{"formula": "In5Sn", "sg": "R32", "case": "neutral In vacancy (next to 9 In and 3 Sn), 24-atom cell, Sn-rich", "xc": "r2SCAN", "energy of formation [eV]": 0.27}